{"compound": "boron-doped SiGe (F-43m) with a dopant concentration of 2.2×10²⁰ atoms/cm³ (0.926% of the silicon replaced)", "system": "ordered alloy, periodic array of neutral dopants, at the undoped r2SCAN lattice, no spin-orbit coupling", "method": "LAK on r²SCAN geometries", "remark": "the same calculation in HSE06 missed its lab check", "computed doping-induced band gap change between the host-like band edges [eV]": -0.010}
{"compound": "2H-WSe2 (P63/mmc) with a substitutional Nb_W density of 6.7×10²⁰ cm⁻³ (4.17% of the W sublattice)", "system": "bulk layered crystal, periodic array of neutral dopants, at the undoped r2SCAN+rVV10 lattice, no spin-orbit coupling", "method": "HSE06 on r²SCAN+rVV10 geometries", "remark": "this method missed its lab check", "computed doping-induced band gap change between the host-like band edges [eV]": -0.072}
{"compound": "2H-WS2 (P63/mmc) doped on the S site to Cl/(Cl + S) = 6.25% (2.3×10²¹ cm⁻³)", "system": "bulk layered crystal, periodic array of neutral dopants, at the undoped r2SCAN+rVV10 lattice, no spin-orbit coupling", "method": "HSE06 on r²SCAN+rVV10 geometries", "remark": "this method missed its lab check", "computed doping-induced band gap change between the host-like band edges [eV]": -0.238}
{"compound": "P-4m2 Si3Ge with 7.5×10²⁰ Sb atoms/cm³ occupying 6.25% of the Ge positions", "system": "ordered alloy, periodic array of neutral dopants, at the undoped r2SCAN lattice, no spin-orbit coupling", "method": "LAK on r²SCAN geometries", "remark": "the same calculation in HSE06 missed its lab check", "computed doping-induced band gap change between the host-like band edges [eV]": -0.071}
{"compound": "SiGe (F-43m) with B on 1.56% of the Ge sites (3.7×10²⁰ cm⁻³)", "system": "ordered alloy, periodic array of neutral dopants, at the undoped r2SCAN lattice, no spin-orbit coupling", "method": "TASK on r²SCAN geometries", "remark": "the same calculation in HSE06 missed its lab check", "computed doping-induced band gap change between the host-like band edges [eV]": -0.015}
{"compound": "β-Ga2O3 (C2/m) with F on 5.56% of the O sites (3.2×10²¹ cm⁻³)", "system": "periodic array of neutral dopants, site beside 3 Ga (1 of them tetrahedral), at the undoped r2SCAN lattice, site symmetry m, no spin-orbit coupling", "method": "LAK on r²SCAN geometries", "remark": "the same calculation in HSE06 missed its lab check; another form is close in energy, and other methods may prefer it", "computed doping-induced band gap change between the host-like band edges [eV]": -0.164}
{"compound": "Ge (Fd-3m) with Sn on 3.12% of the Ge sites (1.4×10²¹ cm⁻³)", "system": "periodic array of neutral dopants, at the undoped r2SCAN lattice, no spin-orbit coupling, conduction band edge taken at L", "method": "HSE06 on r²SCAN geometries", "remark": "this method missed its lab check; the band edge that is followed isn't the host's outermost in this method", "computed doping-induced band gap change between the host-like band edges [eV]": 0.001}
{"compound": "bulk GaN (P63mc) in which germanium occupies 2.78% of the gallium positions (impurity density 1.2×10²¹ cm⁻³)", "system": "periodic array of neutral dopants, at the undoped r2SCAN lattice, no spin-orbit coupling", "method": "r²SCAN", "remark": "the same calculation in HSE06 missed its lab check", "computed doping-induced band gap change between the host-like band edges [eV]": -0.069}
{"compound": "tin-doped R3m InGaZnO4 with a dopant concentration of 3.1×10²¹ cm⁻³ (25% of the gallium sites)", "system": "crystal with Ga and Zn in separate layers, periodic array of neutral dopants, at the undoped r2SCAN lattice, no spin-orbit coupling", "method": "LAK on r²SCAN geometries", "remark": "the same calculation in HSE06 missed its lab check", "computed doping-induced band gap change between the host-like band edges [eV]": -0.266}
{"compound": "4H-SiC:P (P63mc, [P] = 1.3×10²¹ cm⁻³, 2.78% of C sites)", "system": "periodic array of neutral dopants, site beside 4 Si (hexagonal), at the undoped r2SCAN lattice, site symmetry 3m, no spin-orbit coupling", "method": "HSE06 on r²SCAN geometries", "remark": "this method missed its lab check; another form is close in energy, and other methods may prefer it", "computed doping-induced band gap change between the host-like band edges [eV]": -0.178}
{"compound": "3C-SiC:Te (F-43m, 1.56% of C sites, [Te] = 7.6×10²⁰ cm⁻³)", "system": "periodic array of neutral dopants, at the undoped r2SCAN lattice, no spin-orbit coupling", "method": "HSE06 on r²SCAN geometries", "remark": "this method missed its lab check", "computed doping-induced band gap change between the host-like band edges [eV]": -0.205}
{"compound": "cadmium-doped GaAs (F-43m) with a dopant concentration of 3.4×10²⁰ atoms/cm³ (1.56% of the gallium replaced)", "system": "periodic array of neutral dopants, at the undoped r2SCAN lattice, no spin-orbit coupling", "method": "LAK on r²SCAN geometries", "remark": "the same calculation in HSE06 missed its lab check", "computed doping-induced band gap change between the host-like band edges [eV]": -0.056}
{"compound": "Si (Fd-3m) with Sn on 3.12% of the Si sites (1.5×10²¹ cm⁻³)", "system": "periodic array of neutral dopants, at the undoped r2SCAN lattice, no spin-orbit coupling", "method": "HSE06 on r²SCAN geometries", "remark": "this method missed its lab check", "computed doping-induced band gap change between the host-like band edges [eV]": -0.070}
{"compound": "aluminum-doped SiGe (F-43m) with a dopant concentration of 2.2×10²⁰ atoms/cm³ (0.926% of the germanium replaced)", "system": "ordered alloy, periodic array of neutral dopants, at the undoped r2SCAN lattice, no spin-orbit coupling", "method": "TASK on r²SCAN geometries", "remark": "the same calculation in HSE06 missed its lab check", "computed doping-induced band gap change between the host-like band edges [eV]": -0.026}
{"compound": "3C-SiC (F-43m) with P on 6.25% of the C sites (3.0×10²¹ cm⁻³)", "system": "periodic array of neutral dopants, at the undoped r2SCAN lattice, no spin-orbit coupling", "method": "HSE06 on r²SCAN geometries", "remark": "this method missed its lab check", "computed doping-induced band gap change between the host-like band edges [eV]": -0.294}
{"compound": "Ta-doped InGaZnO4 (R3m, 6.25% of In sites, 7.7×10²⁰ cm⁻³)", "system": "crystal with Ga and Zn in separate layers, periodic array of neutral dopants, at the undoped r2SCAN lattice, no spin-orbit coupling", "method": "TASK on r²SCAN geometries", "remark": "the same calculation in HSE06 missed its lab check", "computed doping-induced band gap change between the host-like band edges [eV]": -0.066}
{"compound": "carbon-doped SiGe (F-43m) with a dopant concentration of 3.7×10²⁰ atoms/cm³ (1.56% of the silicon replaced)", "system": "ordered alloy, periodic array of neutral dopants, at the undoped r2SCAN lattice, no spin-orbit coupling", "method": "LAK on r²SCAN geometries", "remark": "the same calculation in HSE06 missed its lab check; other states lie between the host-like edges", "computed doping-induced band gap change between the host-like band edges [eV]": -0.006}
{"compound": "thallium-doped InAs (F-43m) with a dopant concentration of 5.6×10²⁰ atoms/cm³ (3.12% of the indium replaced)", "system": "periodic array of neutral dopants, at the undoped r2SCAN+rVV10 lattice, no spin-orbit coupling", "method": "HSE06 on r²SCAN geometries", "remark": "this method missed its lab check", "computed doping-induced band gap change between the host-like band edges [eV]": -0.052}
{"compound": "SnO2 (P42/mnm) with a substitutional arsenic concentration of 1.7×10²¹ cm⁻³ (6.25% of the tin positions)", "system": "periodic array of neutral dopants, at the undoped r2SCAN lattice, no spin-orbit coupling", "method": "HSE06 on r²SCAN geometries", "remark": "this method missed its lab check", "computed doping-induced band gap change between the host-like band edges [eV]": -0.647}
{"compound": "germanium-doped R3m InGaZnO4 with a dopant concentration of 1.4×10²¹ cm⁻³ (11.1% of the indium sites)", "system": "crystal with Ga and Zn in separate layers, periodic array of neutral dopants, at the undoped r2SCAN lattice, no spin-orbit coupling", "method": "TASK on r²SCAN geometries", "remark": "the same calculation in HSE06 missed its lab check", "computed doping-induced band gap change between the host-like band edges [eV]": -0.228}
{"compound": "InGaZnO4 (R3m) with Y on 6.25% of the Ga sites (7.7×10²⁰ cm⁻³)", "system": "crystal with Ga and Zn in separate layers, periodic array of neutral dopants, at the undoped r2SCAN lattice, no spin-orbit coupling", "method": "LAK on r²SCAN geometries", "remark": "the same calculation in HSE06 missed its lab check", "computed doping-induced band gap change between the host-like band edges [eV]": 0.070}
{"compound": "SnO2 (P42/mnm) with F on 1.56% of the O sites (8.6×10²⁰ cm⁻³)", "system": "periodic array of neutral dopants, at the undoped r2SCAN lattice, no spin-orbit coupling", "method": "LAK on r²SCAN geometries", "remark": "the same calculation in HSE06 missed its lab check", "computed doping-induced band gap change between the host-like band edges [eV]": -0.056}
{"compound": "F-43m phase of InAs with Mg-for-In substitution at 6.25% of the In positions (doping level 1.1×10²¹ cm⁻³)", "system": "periodic array of neutral dopants, at the undoped r2SCAN+rVV10 lattice, no spin-orbit coupling", "method": "HSE06 on r²SCAN geometries", "remark": "this method missed its lab check", "computed doping-induced band gap change between the host-like band edges [eV]": 0.126}
{"compound": "carbon-doped SiGe (F-43m) with a dopant concentration of 3.7×10²⁰ atoms/cm³ (1.56% of the germanium replaced)", "system": "ordered alloy, periodic array of neutral dopants, at the undoped r2SCAN lattice, no spin-orbit coupling", "method": "LAK on r²SCAN geometries", "remark": "the same calculation in HSE06 missed its lab check; other states lie between the host-like edges", "computed doping-induced band gap change between the host-like band edges [eV]": -0.024}
{"compound": "SiGe (F-43m) with Al on 3.12% of the Ge sites (7.3×10²⁰ cm⁻³)", "system": "ordered alloy, periodic array of neutral dopants, at the undoped r2SCAN lattice, no spin-orbit coupling", "method": "LAK on r²SCAN geometries", "remark": "the same calculation in HSE06 missed its lab check", "computed doping-induced band gap change between the host-like band edges [eV]": -0.050}
{"compound": "2H-WSe2 (P63/mmc) doped on the Se site to As/(As + Se) = 6.25% (2.0×10²¹ cm⁻³)", "system": "bulk layered crystal, periodic array of neutral dopants, at the undoped r2SCAN+rVV10 lattice, no spin-orbit coupling", "method": "TASK on r²SCAN+rVV10 geometries", "remark": "the same calculation in HSE06 missed its lab check", "computed doping-induced band gap change between the host-like band edges [eV]": -0.178}
{"compound": "2H-MoSe2 (P63/mmc) with a substitutional Nb_Mo density of 3.2×10²⁰ cm⁻³ (2% of the Mo sublattice)", "system": "bulk layered crystal, periodic array of neutral dopants, at the undoped r2SCAN+rVV10 lattice, no spin-orbit coupling", "method": "TASK on r²SCAN+rVV10 geometries", "remark": "the same calculation in HSE06 missed its lab check", "computed doping-induced band gap change between the host-like band edges [eV]": -0.027}
{"compound": "GaN (space group P6_3mc) doped with 6.1×10²⁰ cm⁻³ of Se replacing 1.39% of the N atoms", "system": "periodic array of neutral dopants, at the undoped r2SCAN lattice, no spin-orbit coupling", "method": "TASK on r²SCAN geometries", "remark": "the same calculation in HSE06 missed its lab check", "computed doping-induced band gap change between the host-like band edges [eV]": -0.020}
{"compound": "tungsten-doped R3m InGaZnO4 with a dopant concentration of 1.4×10²¹ cm⁻³ (11.1% of the gallium sites)", "system": "crystal with Ga and Zn in separate layers, periodic array of neutral dopants, at the undoped r2SCAN lattice, site symmetry m, no spin-orbit coupling", "method": "TASK on r²SCAN geometries", "remark": "the same calculation in HSE06 missed its lab check; another form is close in energy, and other methods may prefer it", "computed doping-induced band gap change between the host-like band edges [eV]": 0.043}
{"compound": "diamond-structure Si (Fd-3m) in which Ge replaces 0.463% of the atoms (N_Ge = 2.3×10²⁰ cm⁻³)", "system": "periodic array of neutral dopants, at the undoped r2SCAN lattice, no spin-orbit coupling", "method": "r²SCAN", "remark": "the same calculation in HSE06 missed its lab check; the relaxation didn't fully converge", "computed doping-induced band gap change between the host-like band edges [eV]": -0.001}
{"compound": "Ge (Fd-3m) with Sb on 1.56% of the Ge sites (6.8×10²⁰ cm⁻³)", "system": "periodic array of neutral dopants, at the undoped r2SCAN lattice, no spin-orbit coupling, conduction band edge taken at L", "method": "LAK on r²SCAN geometries", "remark": "the same calculation in HSE06 missed its lab check", "computed doping-induced band gap change between the host-like band edges [eV]": -0.008}
{"compound": "Si (Fd-3m) with As on 0.463% of the Si sites (2.3×10²⁰ cm⁻³)", "system": "periodic array of neutral dopants, at the undoped r2SCAN lattice, no spin-orbit coupling", "method": "LAK on r²SCAN geometries", "remark": "the same calculation in HSE06 missed its lab check", "computed doping-induced band gap change between the host-like band edges [eV]": -0.012}